Computed values

Crystal & Space group & Case & Method & Remark & Result & observed \\
\hline
PbMgSeTe & R3m, rhombohedral & - & PET-MAD-S 1.6 (machine-learned potential) & - & energy of formation -0.9 eV/atom & - \\
α-MnTe & - & [0001] axis strained uniaxially by -4.5% & DFT (PBE) & doubtful & density of states within about 0.2 eV of the Fermi level 0.243 states/eV per atom & - \\
Sc$_4$AlN$_5$ & C2/m, monoclinic & - & DFT (PBE) & without LO-TO splitting & top optical phonon 639 cm-1 & - \\
SnSiGe2 & P3m1 & - & MACE-MPA-0 (machine-learned potential) & - & energy of formation 0.1 eV/atom & - \\
AgP2BiSe6 & - & sheet, -1.5% biaxial strain in its plane & DFT (PBE) & - & hole mass (harmonic mean over directions) 1.166 m_e; energy relative to the unstrained cell 2.899 meV/atom; mean in-plane stress, positive in tension -0.818 N/m & - \\
TaNi$_3$Cu$_3$Ga & Pmmm, orthorhombic & [100] axis strained uniaxially by -0.8% & DFT (PBEsol) & - & volume 12 Å³/atom & - \\
LaSb2 & Cmce & - & PET-OMat-S (machine-learned potential) & - & volume 31 Å³/atom & - \\
PbTiO$_3$ & P4mm, tetragonal & +3.6% (001) biaxial strain, out-of-plane dimension fixed & vdW-DF-C09 & - & calculated smallest direct gap 1.807 eV & - \\
ZrMo$_2$N$_3$ & C2/m, monoclinic & - & MACE-MPA-0 (machine-learned potential) & without LO-TO splitting & top optical phonon 513 cm-1 & - \\
Bi$_2$Te$_2$Se & R3m, rhombohedral & - & DFT (LDA) & - & calculated band gap 0.3 eV & Bi2Te2Se (R-3m): band gap 0.3 eV (n-type) \\
cubic Ba$_2$BiTaO$_6$ & - & - & DFT (PBE) & - & lowest optical phonon at the zone centre (negative if imaginary) -135.6 cm⁻¹ & - \\
Zn4Sn2SiGeN8 & P1 & - & DFT (PBE) & - & lattice constant a 5.351 Å; lattice constant b 5.658 Å; lattice constant c 6.593 Å; density 5.920 g/cm³; mean distance to the nearest neighbour 1.912 Å; shortest distance from Zn to its first shell of neighbours 2.027 Å & - \\
Al$_2$O$_3$ & R3m, rhombohedral & [0001] axis strained uniaxially by +1.6% & DFT (LDA) & - & energy relative to the unstrained cell 2.568 meV/atom; uniaxial stress, positive in tension 5.919 GPa & - \\
cubic WO$_3$ & - & - & PET-MAD-S 1.6 (machine-learned potential) & - & bulk modulus 220 GPa & WO3 (P21/c): bulk modulus 27 GPa \\
TlGaSeTe & C2, monoclinic & [100]–[010] shear strain: +3.38% & GLLB-SC & - & calculated smallest direct gap 0.783 eV & - \\
HfZr$_2$TiN$_4$ & P2/m, monoclinic & - & PET-OMAD-S (machine-learned potential) & - & shear modulus (Hill average) 137.0 GPa; Young's modulus (Hill average) 346.9 GPa; Poisson's ratio (Hill average) 0.266; longitudinal speed of sound in a polycrystal 7.029 km/s; transverse speed of sound in a polycrystal 3.969 km/s; elastic Debye temperature 589.3 K & - \\